| compound | space group | case | theory | remark | result |
|---|---|---|---|---|---|
| AlSb (aluminium antimonide) | F4̄3m, No. 216 | Si_Al substitutional defect at a 30° Shockley partial with Al core, Burgers vector 1/6⟨112⟩, line along ⟨110⟩, glide plane (111), core structure: glide set, with its core atoms paired along the line, one defect per 17.5 Å of line | HSE06 on r2SCAN geometries | not checked against measurements | equilibrium charge state q at the dislocation core for EF = E_VBM + Eg/2 1 e; equilibrium charge state q in the bulk for EF = E_VBM + Eg/2 1 e; ε(+1/0) − E_VBM in the bulk 1.47 eV; ε(0/-1) − E_VBM in the bulk 1.53 eV |
| GaAs | F-43m | Cu on Ga's site at the As core of the Frank partial of vacancy type, Burgers vector 1/3⟨111⟩, line along ⟨110⟩, fault plane (111), lowest core structure found, one defect per 16.0 Å of line | HSE06 on r2SCAN geometries | not checked against measurements | equilibrium charge state q at the dislocation core for EF = E_VBM + Eg/2 0.00 e; equilibrium charge state q in the bulk for EF = E_VBM + Eg/2 -2 e; ε(0/-2) − E_VBM,bulk at the core 0.86 eV; ε(0/-1) − E_VBM in the bulk 0.12 eV; ε(-1/-2) − E_VBM in the bulk 0.49 eV |
| added La atom in a-MgSiO₃ | - | Fermi level at mid-gap | HSE06 on r2SCAN geometries | not checked against measurements; a learned potential made the glass | equilibrium charge state 3 e |
| an extra Ir atom in amorphous Zn2SiO4 | - | Fermi level at mid-gap | HSE06 on r2SCAN geometries | not checked against measurements; a learned potential made the glass | equilibrium charge state 2 e |
| SiC (carborundum) | F4̄3m, No. 216 | Nb dopant on the Si sublattice at the C-core Lomer dislocation (pure edge), Burgers vector 1/2⟨110⟩, line along ⟨110⟩, glide plane (001), core structure: 5/7 ring, one defect per 12.3 Å of line | HSE06 on r2SCAN geometries | not checked against measurements; the crystal between the cell's cores is strongly sheared | equilibrium charge state q at the dislocation core for EF = E_VBM + Eg/2 1 e; equilibrium charge state q in the bulk for EF = E_VBM + Eg/2 1 e; ε(+1/0) − E_VBM,bulk at the core 1.45 eV |
| added Ir atom in a-TiSi₂O₆ | - | Fermi level at mid-gap | r2SCAN+rVV10 on r2SCAN geometries | not checked against measurements; a learned potential made the glass | equilibrium charge state 1 e |
| BP (boron monophosphide) | F4̄3m, No. 216 | substitutional Ga on the P site at the B-core 30° Shockley partial, Burgers vector 1/6⟨112⟩, line along ⟨110⟩, glide plane (111), core structure: glide set, with its core atoms paired along the line, one defect per 12.8 Å of line | HSE06 on r2SCAN geometries | not checked against measurements | equilibrium charge state q at the dislocation core for EF = E_VBM + Eg/2 0.00 e; equilibrium charge state q in the bulk for EF = E_VBM + Eg/2 -1 e; ε(+1/0) − E_VBM,bulk at the core 0.24 eV; ε(0/-1) − E_VBM,bulk at the core 1.35 eV; ε(+1/0) − E_VBM in the bulk 0.13 eV; ε(0/-1) − E_VBM in the bulk 0.63 eV |
| added Ru atom in a-SnO₂ | - | Fermi level at mid-gap | PBEsol on r2SCAN geometries | not checked against measurements; a learned potential made the glass; the cell was lower at charge +1, +2, +3 and +4, which isn't counted; charge or spin leaves the guest in some cells | equilibrium charge state 0.00 e |
| an extra K atom in amorphous Sc2O3 | - | Fermi level at mid-gap | PBEsol on r2SCAN geometries | not checked against measurements; a learned potential made the glass | equilibrium charge state 1 e |
| added Ni atom in a-WO₃ | - | Fermi level at mid-gap | DD-PBE0 on r2SCAN geometries | not checked against measurements; a learned potential made the glass | equilibrium charge state 2 e |
| an extra Rh atom in amorphous Na2Si2O5 | - | Fermi level at mid-gap | r2SCAN | not checked against measurements; a learned potential made the glass | equilibrium charge state 1 e |
| an extra Y atom in organosilicate glass (SiCOH) with one methyl group to three Si | - | Fermi level at mid-gap | r2SCAN | not checked against measurements; the glass is a bond-switching model; a higher charge may be more stable | equilibrium charge state 1 e |
| GaSb (gallium(III) antimonide) | F4̄3m, No. 216 | Ge_Sb substitutional defect at a 90° Shockley partial with Sb core, Burgers vector 1/6⟨112⟩, line along ⟨110⟩, glide plane (111), core structure: glide set, with the double-period reconstruction, one defect per 17.3 Å of line | HSE06 on r2SCAN geometries | not checked against measurements; an electronic state is unsure | equilibrium charge state q at the dislocation core for EF = E_VBM + Eg/2 -1 e; equilibrium charge state q in the bulk for EF = E_VBM + Eg/2 -1 e |
| iridium interstitial in amorphous hydrogenated silicon, 10 at.% hydrogen | - | Fermi level at mid-gap | r2SCAN+rVV10 on r2SCAN geometries | not checked against measurements; a learned potential made the glass; no lower charge was tried; an electronic state is unsure | equilibrium charge state 0.00 e |
| InP (indium monophosphide) | F4̄3m, No. 216 | Te_P substitutional defect at a 30° Shockley partial with P core, Burgers vector 1/6⟨112⟩, line along ⟨110⟩, glide plane (111), core structure: glide set, with its core atoms paired along the line, one defect per 16.7 Å of line | HSE06 on r2SCAN geometries | not checked against measurements | equilibrium charge state q at the dislocation core for EF = E_VBM + Eg/2 1 e; equilibrium charge state q in the bulk for EF = E_VBM + Eg/2 1 e |
| extra Ga atom in amorphous SiOₓ with x = 1.75 | - | Fermi level at mid-gap | r2SCAN+rVV10 on r2SCAN geometries | not checked against measurements; the glass is a bond-switching model | equilibrium charge state 1 e |
| an extra Na atom in amorphous HfSiO4 | - | Fermi level at mid-gap | DD-PBE0 on r2SCAN geometries | not checked against measurements; a learned potential made the glass | equilibrium charge state 1 e |
| Si | Fd-3m | interstitial Au at the perfect screw dislocation, Burgers vector 1/2⟨110⟩, line along ⟨110⟩, core structure: glide set, reconstructed with a double period, one defect per 15.4 Å of line | HSE06 on r2SCAN geometries | not checked against measurements | equilibrium charge state q at the dislocation core for EF = E_VBM + Eg/2 1 e; equilibrium charge state q in the bulk for EF = E_VBM + Eg/2 1 e; ε(+1/-1) − E_VBM,bulk at the core 0.70 eV; ε(+1/-1) − E_VBM in the bulk 0.95 eV |
| extra W atom in organosilicate low-k glass (SiCOH) with one methyl group bonded to each Si | - | Fermi level at mid-gap | PBEsol on r2SCAN geometries | not checked against measurements; the glass is a bond-switching model; no lower charge was tried | equilibrium charge state 0.00 e |
| one extra W atom in carbon-doped silicon oxide (SiCOH) with a 1:3 methyl-to-Si ratio | - | Fermi level at mid-gap | r2SCAN+rVV10 on r2SCAN geometries | not checked against measurements; the glass is a bond-switching model; a higher charge may be more stable; no lower charge was tried | equilibrium charge state 0.00 e |
| GaP (gallium monophosphide) | F4̄3m, No. 216 | As dopant on the Ga sublattice at the P-core Lomer dislocation (pure edge), Burgers vector 1/2⟨110⟩, line along ⟨110⟩, glide plane (001), core structure: 5/7 ring, one defect per 15.4 Å of line | HSE06 on r2SCAN geometries | not checked against measurements; the crystal between the cell's cores is strongly sheared | equilibrium charge state q at the dislocation core for EF = E_VBM + Eg/2 0.00 e; equilibrium charge state q in the bulk for EF = E_VBM + Eg/2 1 e; ε(+1/0) − E_VBM,bulk at the core 0.64 eV; ε(0/-1) − E_VBM,bulk at the core 1.35 eV; ε(+2/+1) − E_VBM in the bulk 0.80 eV; ε(+1/0) − E_VBM in the bulk 1.19 eV |
| an extra Ag atom in organosilicate glass (SiCOH) with two methyl groups to three Si | - | Fermi level at mid-gap | r2SCAN | not checked against measurements; the glass is a bond-switching model | equilibrium charge state 1 e |
| an extra Ca atom in amorphous La2O3 | - | Fermi level at mid-gap | PBEsol on r2SCAN geometries | not checked against measurements; a learned potential made the glass | equilibrium charge state 2 e |
| an extra Co atom in hydrogenated amorphous silicon carbonitride (SiCN:H) with 21% H | - | Fermi level at mid-gap | r2SCAN+rVV10 on r2SCAN geometries | not checked against measurements; the glass is a bond-switching model; the guest binds to a flaw of the glass in some cells | equilibrium charge state 0.00 e |
| a-SiO₂ (1 OH : 6 Si) with a single Ge interstitial | - | Fermi level at mid-gap | HSE06 on r2SCAN geometries | not checked against measurements; the glass is a bond-switching model; no lower charge was tried | equilibrium charge state 0.00 e |
| an extra Hf atom in amorphous InGaZnO4 | - | Fermi level at mid-gap | HSE06 on r2SCAN geometries | not checked against measurements; a learned potential made the glass; the cell was lower at charge +3, which isn't counted | equilibrium charge state 4 e |
| added Ta atom in a-In₂O₃ | - | Fermi level at mid-gap | PBEsol on r2SCAN geometries | not checked against measurements; a learned potential made the glass; the cell was lower at charge +3 and +4, which isn't counted | equilibrium charge state 5 e |
| a-SiO₂ (1 OH : 6 Si) with a single Ir interstitial | - | Fermi level at mid-gap | DD-PBE0 on r2SCAN geometries | not checked against measurements; the glass is a bond-switching model | equilibrium charge state 0.00 e |
| extra Fe atom in fluorosilicate glass (SiOF) with 7% F | - | Fermi level at mid-gap | PBEsol on r2SCAN geometries | not checked against measurements; the glass is a bond-switching model | equilibrium charge state 1 e |
| an extra Ni atom in amorphous Zn2SiO4 | - | Fermi level at mid-gap | PBEsol on r2SCAN geometries | not checked against measurements; a learned potential made the glass | equilibrium charge state 2 e |
| GaN (gallium mononitride) | P6₃mc, No. 186 | N-site O at an a-type TED, Burgers vector 1/3⟨11-20⟩, line along [0001], glide plane (1-100), core structure: 8 ring, one defect per 10.4 Å of line | HSE06 on r2SCAN geometries | not checked against measurements | equilibrium charge state q at the dislocation core for EF = E_VBM + Eg/2 1 e; equilibrium charge state q in the bulk for EF = E_VBM + Eg/2 1 e; ε(+1/-1) − E_VBM,bulk at the core 2.00 eV |
| added Ir atom in a-GeSe₂ | - | Fermi level at mid-gap | r2SCAN+rVV10 on r2SCAN geometries | not checked against measurements; a learned potential made the glass; the guest binds to a flaw of the glass in some cells | equilibrium charge state 0.00 e |